Simulation summary

rev-vdW-DF2 gives atomic F on N-precovered Mo(110) (8.0 N/nm²) (1.12 nm² cell) a shortest bond from adsorbate F to surface Mo of 2.11 Å.